Simulation summary

Within SevenNet-l3i5+D3(BJ) (machine-learned potential), triclinic BaSrY$_{2}$O$_{5}$ in P$\bar{1}$ (P-1 order with 0% unlike pairs) is found to have an energy difference ΔE with respect to the Cm ordered configuration of -5.998 meV/atom.
Ru2NiAl4 in R-3m was studied in r2SCAN meta-GGA, where its elastic stiffness constant C$_{33}$ equals 215.9 GPa, its elastic stiffness constant C$_{44}$ equals 52.87 GPa, its ν$_{H}$ equals 0.333, its aggregate compressional wave velocity V$_{P}$ equals 6.351 km s⁻¹, its transverse wave speed c$_{T}$ in a polycrystalline solid equals 3.177 km s⁻¹ and its elastic-constant Debye temperature T$_{D}$ equals 438.5 K.